First-principles data

[PBEsol] BaInAlTe₄ (space group P4/nbm): elastic stiffness constant C13 = 13.19 GPa, elastic stiffness constant C33 = 53.08 GPa, elastic stiffness constant C44 = 11.39 GPa, polycrystalline Poisson's ratio ν (Hill average) = 0.270, longitudinal sound velocity vl (polycrystalline) = 2.756 km/s, transverse acoustic velocity vT in polycrystalline form = 1.548 km/s
[r²SCAN] ZrTiPd₂Cu₂Al₂ (space group P4̄m2), Ti-site Sc, 1 in 4: density of states within about 0.4 eV of the Fermi energy = 0.445 states/eV per atom
[r²SCAN] Ti₃InS₆ (space group P3̄m1), S-site Cl (site 1 of 3), 1 in 24 (remark: doubtful: it includes the strain energy of another functional's geometry): ΔE_sub = -0.28 eV
[PBEsol] TaMo₄Si₃ (space group C2/c), neutral Ta vacancy, 32-atom cell: density of states within about 0.4 eV of the Fermi energy = 0.613 states/eV per atom
[HSE06] Ba2PtPdGa6 (space group R-3m), (11-20) surface, 6.5 Å film: density of states within about 0.2 eV of the Fermi energy = 0.408 states/eV per atom
[HSE06] SrTa2O6 (space group Pnma), Re substituting for Ta, 1 in 8: a = 11.06 angstrom, unit-cell parameter b = 7.619 angstrom, c = 5.615 angstrom, average distance from the dopant site to its 6 nearest neighbors = 1.957 angstrom, relative change in volume per atom = -0.321 %
[HISS] MgCdZnSe3 (space group P3m1), (11-20) surface, 4.2 Å film (remark: doubtful: it includes the strain energy of another functional's geometry): surface energy per unit area = 0.33 J m-2
[HSEsol] Sc₅Co (space group C2/m), (110) surface, 12.4 Å film (remark: doubtful: it includes the strain energy of another functional's geometry): surface energy per unit area = 1.60 J m-2
[LDA] FePt2, (10-10) film, about 13 Å thick, with Ru for the outermost Fe: density of states within about 0.2 eV of the Fermi energy = 1.077 states/eV per atom, spin polarization near the Fermi level = -2.41 %, largest on-site spin moment = 2.971 μB
[HSE06] ordered Hf₀.₅Ti₀.₅Si (space group C2): atomic volume = 15.8 A^3/atom
[PBEsol] ZrIr₃B₄ (space group P6₃/m), Zr-site Hf, 16.7% Hf: density of states within about 0.4 eV of the Fermi energy = 0.279 states/eV per atom
[RS-DDH] cinnabar-type CdTe: theoretical largest eigenvalue gap in the neighborhood of the Fermi level = 0.695 eV, theoretical ε(lowest unoccupied) − ε(highest occupied) = 0.695 eV; vs experiment: CdTe (phase not stated): band gap = 1.5 eV (rounded value)